compound & case & functional & remark & mean H-Si ICOHP (added H bonded to 1 Si) [eV] & mean H-Si bond order ICOBI (added H bonded to 1 Si) \\
\hline
Si(110)-H surface with 3.2 nm⁻² of additional adsorbed H on top of one H per top Si atom & A = 1.25 nm² per surface cell & r²SCAN+rVV10 & a rebuilt layer, which a real surface needn't reach; from a provisional projection & -6.17 & 0.94 \\